First-principles data

According to our DFT code (PBE-D3), bis(methylamino)dimethylgermane at 120 °C has a transition-state energy on oxide of -0.14 eV, a ΔE$_r$ on the oxide surface of -0.57 eV and a log₁₀ of the oxide selectivity S$_{oxide}$ of 10.8.
At the B3LYP-D3(BJ) level, SiH3(NHMe), 250 °C shows a transition-state energy on oxide of 0.35 eV and a ΔE$_r$ on the oxide surface of -0.63 eV.
According to our DFT code (PBE-D3), dimethyl methyldithioboronate at a temperature of 150 °C has a transition-state energy on oxide of 0.46 eV, a ΔE$_r$ on the oxide surface of -0.33 eV, a log₁₀ of the oxide selectivity S$_{oxide}$ of -1.56 and a log₁₀ of the saturation dose for coating the hole, in Pa·s of 6.20.
According to B3LYP-D3(BJ), SiH2Me(OMe), 150 °C has a transition-state energy on oxide of 0.83 eV and a ΔE$_r$ on the oxide surface of -0.24 eV.
According to our DFT code (PBE-D3), (CH3)2BSCH3 (T = 150 °C) has a transition-state energy on oxide of 0.24 eV, a ΔE$_r$ on the oxide surface of -0.36 eV, a log₁₀ of the oxide selectivity S$_{oxide}$ of -0.09 and a log₁₀ of the saturation dose for coating the hole, in Pa·s of 5.51.
According to PySCF (B3LYP, small basis), SiMeEt(NCC(F)(F)F)2, 150 °C has a transition-state energy on oxide of 0.70 eV, a ΔE$_r$ on the oxide surface of -0.61 eV and a log₁₀ of the oxide selectivity S$_{oxide}$ of 10.8.
According to B3LYP-D3(BJ), SiH$_2$Cl$_2$ (200 °C) has a transition-state energy on oxide of 0.45 eV and a ΔE$_r$ on the oxide surface of -0.41 eV.
At the B3LYP-D3(BJ) level, SiMe2(tBu)(N(CC(F)(F)F)CC(F)(F)F), 350 °C shows a transition-state energy on oxide of 0.88 eV and a ΔE$_r$ on the oxide surface of -0.90 eV.